WRb₂ClI₃Br₂ (Cm, #8) / r2SCAN meta-GGA (remark: doubtful: the cell and its end members may not have kept one structure) / mixing energy relative to Rb₂WClBr₅ and Rb₂WClI₅ in the I4mm structure -0.298 meV/atom